Computed values

At the RPBE level, Zn at the Σ13 (510) symmetric tilt grain boundary about [001] in fcc Cu (1 solute atom per 0.98 nm²) (remark: the same calculation in r2SCAN missed its lab check) shows a segregation energy from a substitutional site in bulk Cu (negative if bound) (most stable site) of -0.20 eV.